DFT results

compound & space group & system & method & result \\
\hline
LiPN2 & I-42d & temperature: 300 & HSE06 hybrid DFT & lattice thermal conductivity in its best direction at 300 K by the Boltzmann equation in HSE06 46.11 W/(m K); mean lattice thermal conductivity with one isotope of each element at 300 K by the Boltzmann equation in HSE06 45.52 W/(m K); share of the heat-carrying phonons' scattering that is by four-phonon collisions at 300 K by the Boltzmann equation in HSE06 4.3 %; free path beyond which half of the heat is carried at 300 K by the Boltzmann equation in HSE06 66.9 nm; lattice thermal conductivity along a at 300 K by the Boltzmann equation in HSE06 42.34 W/(m K); lattice thermal conductivity along b at 300 K by the Boltzmann equation in HSE06 42.34 W/(m K) \\
Ge1 Lu4 Mo3 O14 & R3, rhombohedral & - & r2SCAN+U & net moment 0.00 μB/atom \\
Ag1 Au1 Br2 & C2/m, monoclinic & - & HSEsol & volume 27.5 Å³/atom \\
Cd2Se3S & Pm & - & r2SCAN's bands fitted to HSE06's (with spin-orbit coupling) & band gap of the bands used, in HSE06 with spin-orbit coupling 0.97 eV \\
Ca1 Na4 P14 & R-3, rhombohedral & - & HSE06 hybrid DFT & energy of formation -0.36 eV/atom \\
In1 Nb1 O3 & R-3, rhombohedral & - & r2SCAN+rVV10 & calculated band gap 0.67 eV \\
TiTaReOs & R-3m & (11-23) surface & r2SCAN meta-GGA & surface energy 3.62 J/m2 \\
Na7 S1 Se1 Y1 & P3m1, trigonal & - & r2SCAN meta-GGA & shear modulus 7 GPa; Young's modulus 18 GPa \\